Formula & Symmetry & Case & Functional & Remark & Result \\
\hline
CaHg2 & P6/mmm & (11-20) surface, 7.3 Å film & BLYP & doubtful & density of states within about 0.2 eV of the Fermi level 0.729 states/eV per atom \\
FePd4(110) surface & I4/m & 8.6 Å thick film & optPBE-vdW & - & density of states within about 0.2 eV of the Fermi level 0.916 states/eV per atom; spin polarisation near the Fermi level -49.78 %; largest spin moment on one atom 3.243 μB \\
RhPd4(10-11) surface & R-3m & 9.4 Å thick film & rev-vdW-DF2 & - & density of states within about 0.2 eV of the Fermi level 2.014 states/eV per atom \\
MgSc4Ag5 & P4/mmm & (110) surface, 9.4 Å film & DFT-LDA & - & density of states within about 0.2 eV of the Fermi level 0.942 states/eV per atom \\
WCrFeAl(110) surface & F-43m & 4.1 Å thick film & PBEsol+SOC & - & density of states within about 0.2 eV of the Fermi level 0.834 states/eV per atom; largest spin moment on one atom 2.257 μB; largest orbital moment on one atom, in size 0.040 μB \\
AuGeTe4 & - & (100)-cut slab, film thickness ~10 Å, plane indexed on the ordered lattice & hybrid DFT (HSE06) & - & density of states within about 0.2 eV of the Fermi level 0.542 states/eV per atom \\
Pt3Pd & P6_3/mmc & - & TASK & - & density of states within about 0.2 eV of the Fermi level 1.704 states/eV per atom \\
Y5Sc4In4 & I4/m & (101) surface, 4.4 Å film & DFT (r2SCAN) & - & density of states within about 0.2 eV of the Fermi level 0.808 states/eV per atom \\
NaCd4As3(11-20) surface & R-3m & 6.7 Å thick film & DFT-LDA & - & density of states within about 0.2 eV of the Fermi level 0.122 states/eV per atom \\
Sc6PtTe2(10-10) surface & P-62m & 6.7 Å thick film & DFT (PBEsol) & - & density of states within about 0.2 eV of the Fermi level 1.440 states/eV per atom \\
MgHf2Pt4Zn(10-10) surface & R-3m & 3.9 Å thick film & hybrid DFT (HSE06) & - & density of states within about 0.2 eV of the Fermi level 0.349 states/eV per atom \\
YbAu2 & I4/mmm & (110) surface, 12.9 Å film & DFT (PBEsol) & doubtful & density of states within about 0.2 eV of the Fermi level 4.597 states/eV per atom \\
BaPtAl2(001) surface & Cmcm & 3.7 Å thick film & HSE12s & - & density of states within about 0.2 eV of the Fermi level 0.521 states/eV per atom \\
CoPtCu4(10-10) surface & P-3m1 & 9.0 Å thick film & HSE12s & - & density of states within about 0.2 eV of the Fermi level 0.259 states/eV per atom; spin polarisation near the Fermi level -3.20 %; largest spin moment on one atom 2.375 μB \\
Zr2Ge & P-62m & (10-10) surface, 19.2 Å film & DFT (r2SCAN) & - & density of states within about 0.2 eV of the Fermi level 0.723 states/eV per atom \\
Ti2Rh & Cmcm & - & TASK & - & density of states within about 0.2 eV of the Fermi level 0.779 states/eV per atom \\
NbMo & Fd-3m & - & optPBE-vdW & - & density of states within about 0.2 eV of the Fermi level 0.652 states/eV per atom; mean Fermi velocity 7.709 10⁵ m/s \\
Hf3Zr2C5 & I4/mmm & - & DFT (PBEsol) & - & density of states within about 0.2 eV of the Fermi level 0.141 states/eV per atom; shear modulus (Hill average) 182.1 GPa; Young's modulus (Hill average) 437.5 GPa; elastic constant C11 479.2 GPa; elastic constant C12 146.5 GPa; elastic constant C13 105.5 GPa \\
NiAu2Zn2 & - & (001)-cut slab, ~11 Å thick, indexed on the ordered crystal's axes, outermost Zn replaced by Cu & DFT-LDA & - & density of states within about 0.2 eV of the Fermi level 0.392 states/eV per atom \\
Pd2Si & P4/nmm & (100) surface, 3.7 Å film & DFT (r2SCAN) & - & density of states within about 0.2 eV of the Fermi level 0.337 states/eV per atom \\
Zr2Ni2Sn(100) surface & P4_2/mnm & 14.0 Å thick film & r2SCAN+rVV10 & - & density of states within about 0.2 eV of the Fermi level 0.642 states/eV per atom \\
CaMg5Pt6(010) surface & Cmmm & 19.1 Å thick film & DFT (PBEsol) & - & density of states within about 0.2 eV of the Fermi level 0.301 states/eV per atom \\
Zr4NiGa(101) surface & P4/mcc & 4.1 Å thick film & DFT-LDA & - & density of states within about 0.2 eV of the Fermi level 1.215 states/eV per atom \\
BaLa2Pt & R-3m & (11-20) surface, 4.2 Å film & HISS & - & density of states within about 0.2 eV of the Fermi level 1.225 states/eV per atom \\